First-principles data

NbIrGa (P6̄2m, No. 189) | r2SCAN meta-GGA | elastic constant (C11): 395 GPa | elastic constant (C12): 191 GPa | elastic constant (C13): 134 GPa | elastic constant (C33): 358 GPa | elastic constant (C44): 96.4 GPa
Ti6ZnAl3 (P21/m) | r2SCAN meta-GGA | mean Bader basin volume (Ti): 14.0 Å³ | mean Bader basin volume (Zn): 18.9 Å³ | mean Bader basin volume (Al): 20.1 Å³
CaLaPt₄Sn₂ (P6̄m2, No. 187) | r2SCAN meta-GGA | energy of formation: -0.92 eV per atom
Cs₂Pb₃F₈ (C2/m, No. 12) | r2SCAN meta-GGA | energy of formation: -2.60 eV per atom
TiTa₂Sn (P4/mmm, No. 123) | r2SCAN meta-GGA | mean Bader charge (Ti): 1.07 e | mean Bader charge (Ta): -0.01 e | mean Bader charge (Sn): -1.04 e
Cs₂Ti₂S₉ (R3, No. 146) | r2SCAN+rVV10 | hole mass (along c): 0.58 m_e
NiMn₃O₈ (R3̄m, No. 166) | r2SCAN+U+rVV10 shifted to the HSE06 gap | refractive index at 589 nm (across c): 2.99 | refractive index at 589 nm (along c): 2.33
SrZn₄Ga₃ (P4/mmm, No. 123) | r2SCAN meta-GGA | absorption of a small sphere in water (400 to 700 nm): 15 μm²/μm³ | absorption of a small sphere in water (700 to 1350 nm): 5.6 μm²/μm³